At the an optimally tuned hybrid with spin-orbit coupling level, orthorhombic As1 Ca1 Li1 (space group Pnma) shows a calculated bandgap energy of 2.02 eV.

At the r2SCAN+rVV10 level, tetragonal Bi1 Cu2 O4 (space group I41/a) shows a calculated bandgap energy of 0.25 eV.

According to HSE06, triclinic Cr1 O3 (space group P-1) has a calculated bandgap energy of 2.16 eV. Measurements on Cr1 O3 (Ama2) find an optical gap of 2.0 eV.

According to HSE06 with spin-orbit coupling, TlBiTe2 (space group R-3m) has a calculated bandgap energy of 0.00 eV.